Calculated properties

[LAK] rhombohedral Ag3VSSe3 in R3m, rhombohedral, chlorine dopant on a sulfur site, 1 in 4: calculated maximum gap around the Fermi energy = 0.696 eV, calculated HOMO-LUMO gap = 0.000 eV
[HSE06] rhombohedral SrRhF6 (strontium rhodium fluoride) in R-3m, rhombohedral, (11-20) face, 10.8 Å film: calculated band gap = 1.35 eV
[r2SCAN+rVV10] tetragonal TlInF3 (thallium indium fluoride) in I4/mmm, tetragonal: calculated smallest direct gap = 3.787 eV
[r2SCAN] monoclinic CsKMgPb intermetallic in P21/m, monoclinic, barium dopant on a magnesium site, 1 in 8: a = 7.375 Å, cell parameter along the b axis = 6.717 Å, lattice constant c = 7.734 Å, average distance from the dopant site to its 2 nearest neighbors = 3.358 Å, relative change in volume per atom = 4.648 %
[MS1] orthorhombic Mg2Cd3Se2Te3 in Imm2, orthorhombic, neutral vacant tellurium site (next to 4 Mg), 30-atom cell, from the pure elements (remark: doubtful: it includes the strain energy of another functional's geometry): E_form = 3.58 eV
[MS0] orthorhombic ZrIrAs (zirconium iridium arsenide) in Imm2, orthorhombic, neutral vacant zirconium site (16-fold site), 24-atom cell, from the pure elements (remark: doubtful: it includes the strain energy of another functional's geometry): E_form = 4.41 eV
[r2SCAN+SOC] rhombohedral Nb7Rh intermetallic in R-3m, rhombohedral, neutral vacant niobium site (site 2 of 3), 32-atom cell, Rh-rich (remark: doubtful: it includes the strain energy of another functional's geometry): E_form = 2.45 eV
[optB88-vdW] tetragonal CaNi4Sb2 (calcium nickel antimonide) in P42/mnm, tetragonal (remark: doubtful: it includes the strain energy of another functional's geometry): formation energy per atom = -0.27 eV atom⁻¹
[r2SCAN+rVV10] TaIrNiZn in I-4m2, Fe substituting for Ir, 1 in 8: density of electronic states g(E) within roughly 0.4 eV on either side of the Fermi level = 0.376 states/eV per atom
[mBEEF] Ba2La2CuAgO8 in Amm2 (remark: doubtful: it includes the strain energy of another functional's geometry): mixing enthalpy with respect to I4mm BaLaCuO4 and I4mm BaLaAgO4 = -6.826 meV per atom
[LDA] tetragonal Ba2IrO4 (barium iridium oxide) in I4/mmm, tetragonal: density of electronic states g(E) within roughly 0.4 eV on either side of the Fermi level = 0.497 states/eV per atom
[HSE06] monoclinic NbIr5 intermetallic in P2/m, monoclinic: density of electronic states g(E) within roughly 0.4 eV on either side of the Fermi level = 0.462 states/eV per atom
[PET-OMat-S+D3(BJ) (machine-learned potential)] monoclinic Ag4Hg2SiGeS6Te2 in Pm, monoclinic: formation energy per atom = -0.25 eV atom⁻¹
[r2SCAN] tetragonal Zr4GaSi (zirconium gallium silicide) in P4/mcc, tetragonal, (101) face, 4.1 Å film: E_vac − E_F = 3.60 eV
[r2SCAN] rhombohedral Ba4Ag2Ga intermetallic in R-3m, rhombohedral, cadmium dopant on a silver site, 1 in 8: substitution energy E_sub = -0.18 eV
[r2SCAN+D3(BJ)-ATM] tetragonal Sc4Ru3Si (scandium ruthenium silicide) in P4/mmm, tetragonal: density of electronic states g(E) within roughly 0.4 eV on either side of the Fermi level = 0.488 states/eV per atom